First-principles data

[r²SCAN+D3(BJ)] W4S4Se3Te in Pm: theoretical band gap = 0.85 eV